Computed values

A neutral Ag vacancy (site 2 of 2) in Ag2GaSnSe4 (space group I-4) (40-atom cell) was studied in TM, where its density of states within about 0.4 eV of the Fermi energy equals 0.208 states/eV per atom. Within PBEsol, SnGe11 (space group Pm, No. 6) is found to have a density of states within about 0.4 eV of the Fermi energy of 0.069 states/eV per atom. Within HISS, Zn2Pt9Hf (space group P4/mmm, No. 123) is found to have a density of states within about 0.4 eV of the Fermi energy of 0.492 states/eV per atom. A neutral Sc-site vacancy (V(Sc)) in In5PdSc (space group P4/mmm, No. 123) (28 atoms/cell) was studied in HSE06, where its density of states within about 0.4 eV of the Fermi energy equals 0.295 states/eV per atom. Within HSE06, S substituting for Te (site 2 of 2) in La4GeTe3 (space group Cmmm) (1 in 12) is found to have a density of states within about 0.4 eV of the Fermi energy of 0.351 states/eV per atom. The neutral C self-interstitial (C(i)) in YPt2B2C (yttrium platinum borocarbide) (space group I4/mmm, No. 139) (30 atoms/cell) was studied in LDA, where its density of states within about 0.4 eV of the Fermi energy equals 0.277 states/eV per atom. A neutral Nb vacancy in Ta2Nb2VN5 (space group P-6m2) (40-atom cell) was studied in PBEsol, where its density of states within about 0.4 eV of the Fermi energy equals 0.244 states/eV per atom. Within v2-sregTM, a neutral Zn-on-Ca antisite in Ca2ZnNSb (space group P4/mmm) (30-atom cell) is found to have a density of states within about 0.4 eV of the Fermi energy of 0.126 states/eV per atom. Within HSE12s, Mg substituting for In (Mg(In)) in InPt2ScSr (space group I-4m2, No. 119) (substitution level 1/5) is found to have a density of states within about 0.4 eV of the Fermi energy of 0.495 states/eV per atom. Within rev-vdW-DF2, Li substituting for Mn (Li(Mn)) in G-phase Al12Mn (substitution level 1/4) is found to have a density of states within about 0.4 eV of the Fermi energy of 0.356 states/eV per atom. CuScGe (space group P-62m, No. 189) was studied in r²SCAN, where its density of states within about 0.4 eV of the Fermi energy equals 0.189 states/eV per atom. Ag substituting for Pd (Ag(Pd)) in AuPd2Zr (space group I4/mmm, No. 139) (substitution level 1/16) was studied in r²SCAN, where its density of states within about 0.4 eV of the Fermi energy equals 0.342 states/eV per atom. W substituting for Ti (W(Ti)) in IrTiSc (space group P31m, No. 157) (substitution level 1/9) was studied in r²SCAN, where its density of states within about 0.4 eV of the Fermi energy equals 0.927 states/eV per atom. Mo substituting for Mn (Mo(Mn)) in AlMn4W (space group F-43m, No. 216) (substitution level 1/16) was studied in r²SCAN, where its density of states within about 0.4 eV of the Fermi energy equals 0.713 states/eV per atom, its spin polarization around the Fermi energy equals 41.23 % and its maximum local spin moment equals 1.743 μB. Within PBEsol, Ni3Ti2Mg (space group P4/mmm, No. 123) is found to have a density of states within about 0.4 eV of the Fermi energy of 0.953 states/eV per atom. Within WC, a neutral Mg antisite on the Al site (Mg(Al)) (site 2 of 4) in Al8LaMg3 (space group P3, No. 143) (36 atoms/cell) is found to have a density of states within about 0.4 eV of the Fermi energy of 0.436 states/eV per atom. A neutral Al-site vacancy (V(Al)) in AlFeMn2 (space group F-43m, No. 216) (32 atoms/cell) was studied in r²SCAN+rVV10, where its density of states within about 0.4 eV of the Fermi energy equals 0.877 states/eV per atom and its spin polarization around the Fermi energy equals -45.53 %. Within r²SCAN+SOC, Cu substituting for Sn in L12 Pt3Sn (space group Pm-3m) (12.5% Cu) is found to have a density of states within about 0.4 eV of the Fermi energy of 0.453 states/eV per atom. Within PBEsol, a neutral O-site vacancy (V(O)) in cubic quadruple perovskite CdMn7O12 (40 atoms/cell) is found to have a density of states within about 0.4 eV of the Fermi energy of 0.382 states/eV per atom, a spin polarization around the Fermi energy of -3.39 %, a total magnetic moment per cell of 53.47 μB and a maximum local spin moment of 3.613 μB. Within r²SCAN, Nb substituting for Zr (Nb(Zr)) in AlAu2Zr (space group Fm-3m, No. 225) (substitution level 1/8) is found to have a density of states within about 0.4 eV of the Fermi energy of 0.389 states/eV per atom. Within HSEsol, a neutral Hf vacancy in Hf2RuAl3 (space group R-3m) (24-atom cell) is found to have a density of states within about 0.4 eV of the Fermi energy of 0.496 states/eV per atom. Within PBEsol, Ni substituting for Ga (Ni(Ga)) in MAX-phase GaV2C (substitution level 1/8) is found to have a density of states within about 0.4 eV of the Fermi energy of 0.574 states/eV per atom. Within r²SCAN+rVV10, a neutral Se-site vacancy (V(Se)) (site 2 of 3) in Nb2PdSe6 (space group C2/m, No. 12) (27 atoms/cell) is found to have a density of states within about 0.4 eV of the Fermi energy of 0.236 states/eV per atom. Within r²SCAN+SOC, a neutral Pd antisite on the Mg site (Pd(Mg)) in CuPd2Mg (space group P4/mmm, No. 123) (32 atoms/cell) is found to have a density of states within about 0.4 eV of the Fermi energy of 0.273 states/eV per atom.